First-principles data

With r²SCAN+rVV10, we obtain for rhombohedral HfP₂Se₆ (R3) a rate of change of the band gap with pressure of -188 meV/GPa, a calculated V(dE_g/dV) of 3.13 eV, a calculated logarithmic volume derivative of the minimum direct bandgap of 3.68 eV and a K of 16.7 GPa.

With DFT (r2SCAN), we obtain for CaP3O9 (C2221) a rate of change of the band gap with pressure of -15.5 meV/GPa, a calculated V(dE_g/dV) of 0.79 eV, a calculated logarithmic volume derivative of the minimum direct bandgap of 0.76 eV, a normalized volume derivative of the magnetic moment, (V/M)(dM/dV) of 0.08 and a K of 51.0 GPa.

With r²SCAN+U, we obtain for suzukiite (BaO₇Si₂V) a rate of change of the band gap with pressure of -3.3 meV/GPa, a calculated V(dE_g/dV) of 0.31 eV, a calculated logarithmic volume derivative of the minimum direct bandgap of 0.00 eV, a normalized volume derivative of the magnetic moment, (V/M)(dM/dV) of 0.25 and a K of 94.2 GPa.

Calculations on monoclinic C₇H₅MgNO₅ (P2₁/c) with r²SCAN+rVV10 yield a rate of change of the band gap with pressure of -15.9 meV/GPa, a calculated V(dE_g/dV) of 0.43 eV, a calculated logarithmic volume derivative of the minimum direct bandgap of 0.67 eV and a K of 26.8 GPa.

With r²SCAN+rVV10, we obtain for rhombohedral CsPt₂Se₃ (R-3m) a rate of change of the band gap with pressure of -43.4 meV/GPa, a calculated V(dE_g/dV) of 1.26 eV, a calculated logarithmic volume derivative of the minimum direct bandgap of 1.26 eV and a K of 29.0 GPa.

Calculations on orthorhombic CeN₅Si₃ (P2₁2₁2₁) with DFT (r2SCAN) yield a rate of change of the band gap with pressure of -2.1 meV/GPa, a calculated V(dE_g/dV) of 0.35 eV, a calculated logarithmic volume derivative of the minimum direct bandgap of 0.34 eV, a normalized volume derivative of the magnetic moment, (V/M)(dM/dV) of 0.12 and a K of 169 GPa.

Calculations on monoclinic AgAsSe₃Sn (P2₁/m) with r²SCAN+rVV10 yield a rate of change of the band gap with pressure of -54.7 meV/GPa, a calculated V(dE_g/dV) of 1.35 eV, a calculated logarithmic volume derivative of the minimum direct bandgap of 0.88 eV and a K of 24.7 GPa.

With DFT (r2SCAN), we obtain for rhombohedral Ba₃Er₄O₉ (R32) (remark: 4f levels left out) a rate of change of the band gap with pressure of 26.9 meV/GPa, a calculated V(dE_g/dV) of -3.14 eV, a calculated logarithmic volume derivative of the minimum direct bandgap of -3.14 eV and a K of 117 GPa.

Calculations on orthorhombic S₃SbV (Pnma) with r²SCAN+rVV10 yield a rate of change of the band gap with pressure of 4.8 meV/GPa, a calculated V(dE_g/dV) of -0.18 eV, a calculated logarithmic volume derivative of the minimum direct bandgap of -0.25 eV, a normalized volume derivative of the magnetic moment, (V/M)(dM/dV) of 0.18 and a K of 38.7 GPa.

With DFT (r2SCAN), we obtain for La2O2Se (I4/mmm) a rate of change of the band gap with pressure of 18.8 meV/GPa, a calculated V(dE_g/dV) of -1.39 eV, a calculated logarithmic volume derivative of the minimum direct bandgap of -0.91 eV and a K of 74.2 GPa.

Calculations on orthorhombic F₃GaH₃N (Aem2) with r²SCAN+rVV10 yield a rate of change of the band gap with pressure of 54.5 meV/GPa, a calculated V(dE_g/dV) of -2.92 eV, a calculated logarithmic volume derivative of the minimum direct bandgap of -2.56 eV and a K of 53.7 GPa.

With DFT (r2SCAN), we obtain for Ba3SrSi2 (Pmc21) a rate of change of the band gap with pressure of -38.3 meV/GPa, a calculated V(dE_g/dV) of 0.90 eV, a calculated logarithmic volume derivative of the minimum direct bandgap of 0.90 eV and a K of 23.6 GPa.

With r²SCAN+rVV10, we obtain for monoclinic PS₄Sc (P2₁/c) a rate of change of the band gap with pressure of -14.9 meV/GPa, a calculated V(dE_g/dV) of 0.34 eV, a calculated logarithmic volume derivative of the minimum direct bandgap of 0.34 eV and a K of 22.9 GPa.

Calculations on tetragonal CdKNaS₄Sn (I-4) with r²SCAN+rVV10 yield a rate of change of the band gap with pressure of 12.6 meV/GPa, a calculated V(dE_g/dV) of -0.32 eV, a calculated logarithmic volume derivative of the minimum direct bandgap of -0.32 eV and a K of 25.9 GPa.

Calculations on tetragonal Al₂GeSe (I-42d) with DFT (r2SCAN) yield a rate of change of the band gap with pressure of -25.8 meV/GPa, a calculated V(dE_g/dV) of 1.63 eV, a calculated logarithmic volume derivative of the minimum direct bandgap of 1.27 eV and a K of 63.0 GPa.

Calculations on tetragonal MnNiO₆Te (P4₂nm) with r²SCAN+U yield a rate of change of the band gap with pressure of 14.6 meV/GPa, a calculated V(dE_g/dV) of -2.99 eV, a calculated logarithmic volume derivative of the minimum direct bandgap of -4.35 eV, a normalized volume derivative of the magnetic moment, (V/M)(dM/dV) of 0.32 and a K of 205 GPa.